Simulation summary

Q: What does DFT-PBEsol give for Ag2 La1 Zn1 in #166?
A: The lowest optical phonon frequency at Γ (imaginary shown as negative) is 33.63 cm^-1, the basal-plane ρ_e-ph at 300 K is 28.68 μΩ-cm, the phonon-limited resistivity along the c axis at 300 K is 97.60 μΩ-cm, the electron-phonon coupling parameter is 0.786 and the mean free path l_e of conduction electrons at 300 K is 3.388 nm.